monoclinic ZrO2 (P21/c), Se on O's site, charge -1, spin 1/2, on the O site with 3 Zr at a mean 2.09 Å, about C1 symmetry, nucleus: Zr with 6 O at 2.14 to 2.27 Å and 1 Se at 2.49 Å, with the most spin | r²SCAN on HSE06 geometries (remark: hardly checked against measurements for such a metal; the orbital term is left out, and may be large; the isotropic part lacks core polarization; in a test radical the isotropic part was over 25% off the all-electron value) | ⁹¹Zr dipolar hyperfine term T (A∥ = a_iso + 2T): 7.96 MHz
HfZrO4 (Pc), Al on Zr's site next to interstitial H, polar orthorhombic phase, Hf and Zr in alternate (001) planes, charge -1, spin 1/2, about C1 symmetry, nucleus: Zr with 7 O at 2.09 to 2.48 Å, with the most spin | DFT-HSE06 (remark: hardly checked against measurements for such a metal; this charge is never the stable one; the orbital term is left out, and may be large; the isotropic part lacks core polarization) | ⁹¹Zr dipolar hyperfine term T (A∥ = a_iso + 2T): -13.2 MHz